Calculated properties

- SrAl2SnO6 (P-3m1): DFT-LDA electron band mass 0.37 m0
- ordered Cs1.5Rb0.5Se (Fmmm): r2SCAN meta-GGA electron band mass 0.34 m0
- C10H15N3S8 (P1): HSE06+D3 (remark: doubtful) electron band mass 3.07 m0
- Ga2Te3 (I41md), on the lattice of Al2Te3: r2SCAN meta-GGA electron band mass 0.38 m0 [measured: unstrained Ga2Te3 (α, cubic, F-43m): electron mass = 0.39 m_e]
- In6GaAlN8 (P3m1), +2.4% biaxial strain in the (0001) plane: DFT (PBEsol) (remark: doubtful: the gap is so narrow that the bands may be inverted) electron band mass 0.04 m0
- PbMn2F6 (P-31m): MS-PBEl electron band mass 0.64 m0
- Ga4AlBN6 (R3): DFT (PBEsol) electron band mass 0.26 m0
- wurtzite MgSe (P63mc), -0.75% uniaxial strain along [11-20]: HSE06 hybrid DFT electron band mass 0.21 m0
- Mg3Y2LuN3O3 (C2/m): r2SCAN meta-GGA electron band mass 0.28 m0
- K3RhClF5 (Cm): r2SCAN meta-GGA (remark: doubtful) electron band mass 4.20 m0
- Rb2ZrClBr5 (I4mm): DFT (PBEsol) (remark: doubtful) electron band mass 1.36 m0
- TiSn3S7Se (R3m), -1% uniaxial strain along [0001]: LAK electron band mass 0.60 m0